DFT results

Within PET-OMat-S (machine-learned potential), Ge3NiPt2Ti3 (P3m1) is found to have an elastic constant C44 of 58.91 GPa, a Poisson's ratio (Hill average) of 0.310, a longitudinal speed of sound in a polycrystal of 5.129 km/s, a transverse speed of sound in a polycrystal of 2.689 km/s and an elastic Debye temperature of 347.9 K.

Within r²SCAN, a (110)-oriented Co4Ga3Ge surface (P4/mmm) (t_film = 6.0 Å) is found to have a calculated band gap of 0.00 eV.

Bi substituting for Sn (site 2 of 2) in SnGe5 (P1) (1 in 6) was studied in HSE, where its substitution energy equals 1.08 eV.

Within MGGAC, B2AsP (P-4m2) is found to have an onset of strong absorption (10 per μm) of 4.160 eV, a reflectance at 589 nm of 24.66 %, a refractive index at 589 nm of 2.973, an extinction coefficient at 589 nm of 0.007, a refractive index at 193 nm of 5.039 and an extinction coefficient at 193 nm of 3.023.

Within DD-PBE0, MgPb2S3 (P-3m1) is found to have a calculated widest gap near the Fermi level of 0.782 eV and a calculated gap between filled and empty levels of 0.782 eV.

Within r²SCAN, Au2PRbSe4 (I222) is found to have a formation energy of -0.44 eV per atom.

The neutral C vacancy (V_C) (site 1 of 4) in C4Ge7Si (P3m1) (36-atom host supercell) was studied in GGA-PBEsol, where its density of states within about 0.4 eV of the Fermi level equals 0.154 states/eV per atom.

Within r²SCAN, the (110) surface of MgHfPtZn (F-43m) (9.1 Å film) is found to have a surface energy of 1.54 J/m².